First-principles data

Crystal, Symmetry, Case, Functional, Remark, Result
Mg-Pd-Ag compound MgPd6Ag5, "Cmmm, no. 65", "(010) surface, 12.0 Å film", EAM (force field), -, γ_surf 1.3 J m⁻²
ordered In0.75Ga0.25Sb0.75As0.25, "Pm, no. 6", -, PBEsol, -, mean separation ⟨d⟩ between arsenic and its 4 closest neighbors 2.639 Å; mean separation ⟨d⟩ between antimony and its 4 closest neighbors 2.779 Å
chalcopyrite CdSiAs2, I-42d, "Hg substituting for Cd, 1 in 10", r2SCAN, -, energy of substitution 0.6 eV
La-Ag-Zn compound LaAg3Zn2, "P6/mmm, no. 191", "neutral missing lanthanum atom (v_La), 36-atom cell, from the pure elements", PET-OMat-S (machine-learned potential), -, E_f 2.2 eV
Ge2Si2TaW, "P4/mmm, no. 123", -, optPBE-vdW, -, mean density of states in a window of roughly ±0.2 eV centred on EF 0.248 states/eV per atom
LiCaSn, P-6m2, "(11-20) surface, 4.9 Å film", HSE06, -, computed band gap Eg 0.0 eV
W-Ir-In compound WIr2In, "P4/mmm, no. 123", "aluminum-for-indium substitution (Al_In), 1 in 8", r2SCAN, -, lattice parameter a 2.862 Å; c 7.642 Å; mean dopant-site bond length (CN = 12) 2.825 Å; change in average atomic volume -1.156 %
Y-Au-In compound YAuIn, "P-62m, no. 189", "(10-10) surface, 19.8 Å film", HSE06, -, computed band gap Eg 0.0 eV
Na2SrPbCl6 (sodium strontium lead chloride), "R3, no. 146", "neutral missing sodium atom (v_Na) (site 1 of 2), 40-atom cell", r2SCAN, -, net magnetic moment of the simulation cell (spin only) 1 Bohr magnetons; maximum atom-resolved spin moment 0.056 Bohr magnetons
orthorhombic copper metagermanate, -, "ruthenium-for-germanium substitution (Ru_Ge), 25% Ru", r2SCAN+rVV10, not the ground state; doubtful, lattice parameter a 8.180 Å
In4Ga3P7 (indium gallium phosphide), "R3m, no. 160", "germanium-for-phosphorus substitution (Ge_P) (site 7 of 7), 1 in 21", HSE06, -, energy of substitution 1.8 eV
In-Bi compound In5Bi, "R32, no. 155", -, PET-MAD-S 1.6 (machine-learned potential), without LO-TO splitting, highest-frequency Γ mode without LO–TO splitting 100 1/cm
Nb-Pt compound NbPt, "P4/mmm, no. 123", "neutral missing platinum atom (v_Pt), 32-atom cell, Nb-rich", PBEsol, -, E_f 2.3 eV
Zr-Ag-In compound Zr2AgIn, "I4/mmm, no. 139", "neutral missing silver atom (v_Ag), 32-atom cell", HSE06, -, mean density of states in a window of roughly ±0.4 eV centred on EF 0.815 states/eV per atom
hcp Hf, P63/mmc, "(0001) surface, 15.0 Å film", PBEsol, -, γ_surf 1.9 J m⁻²
Rh-Pt-In-Sn compound Rh2Pt4In7Sn, "Pm, no. 6", -, r2SCAN, -, mean separation ⟨d⟩ between tin and its 6 closest neighbors 2.816 Å; mean separation ⟨d⟩ between indium and its 6 closest neighbors 2.806 Å
Fe-Co compound Fe5Co7, "P3m1, no. 156", "iridium-for-cobalt substitution (Ir_Co) (site 7 of 7), 14.3% Ir", PBEsol+DMFT, doubtful: the result may owe much to the strain of another method's geometry, largest local d moment surviving at long times in the paramagnet 1.408 Bohr magnetons
NaAcPb2S4 (sodium actinium lead sulfide), "I4/mmm, no. 139", -, PET-OMat-S (machine-learned potential), -, bulk modulus 48 GPa
(11-20) InS2Te surface, "R-3m, no. 166", 7.5 Å film, HSEsol, doubtful: it includes the strain energy of another functional's geometry, γ_surf 0.3 J m⁻²
Pt3S3Se7Sn2, "P3m1, no. 156", "neutral missing platinum atom (v_Pt) (site 1 of 3), 45-atom cell, from the pure elements", OFR2, doubtful: it includes the strain energy of another functional's geometry, E_f 3.8 eV
BaAgBiSe3 (barium silver bismuth selenide), "P21/m, no. 11", "(010) surface, 4.3 Å film", SCAN+rVV10, -, ionization potential 4.9 eV
LaZnNiGe2 (lanthanum zinc nickel germanide), "I-4m2, no. 119", "(100) surface, 8.3 Å film", r2SCAN, -, vacuum work function 3.9 eV
LaNb2Al4, I4/mmm, -, LDA, doubtful: it includes the strain energy of another functional's geometry, ΔEf -0.3 eV/atom
OsSi2, Cmce, "(110) surface, 9.5 Å film", TM, doubtful: it includes the strain energy of another functional's geometry, γ_surf 2.0 J m⁻²
ordered Cd0.2Hg0.4Zn0.4Se, "Imm2, no. 44", -, HSE06, -, computed smallest direct gap 0.818 eV
UCu2Si2 (uranium copper silicide), "I4/mmm, no. 139", "(100) surface, 5.8 Å film", LDA, -, total magnetic moment per atom 0.5 μB per atom
ordered W0.8Mo0.2C, "P-6m2, no. 187", "niobium-for-tungsten substitution (Nb_W) (site 1 of 2), 1 in 16", MACE-MPA-0 (machine-learned potential), -, energy of substitution 0.0 eV
Np2Pt2In, P4/mbm, -, PBEsol+SOC, not the ground state, mean density of states in a window of roughly ±0.4 eV centred on EF 2.354 states/eV per atom; maximum atom-resolved spin moment 3.023 Bohr magnetons; largest single-atom μ_orb (magnitude) 3.118 Bohr magnetons
Ag2AuIn6Ni3Pd3, "R3, no. 146", -, PBEsol, -, volume 18 Å^3/atom
Sr-Mg-Rh compound SrMg2Rh2, "I4/mmm, no. 139", "calcium-for-magnesium substitution (Ca_Mg), 10% Ca", PBEsol, -, mean density of states in a window of roughly ±0.4 eV centred on EF 0.594 states/eV per atom
CaSn2Te3, -, "(001) film, about 13 Å thick ({110} on the underlying cubic axes), with Se for the outermost Te", HISS, -, ionization potential 5.6 eV
Pd7AlGe2 (palladium aluminum germanide), "I4/mmm, no. 139", "(100) surface, 6.0 Å film", r2SCAN, -, mean density of states in a window of roughly ±0.2 eV centred on EF 0.385 states/eV per atom